crystal  theory  remark  Si coordination number distribution, CN = 4 [%]
non-crystalline In-Si oxide with In and Si in a 5:1 molar ratio  DFT-r2SCAN  a learned potential made the glass; not checked against measurements  100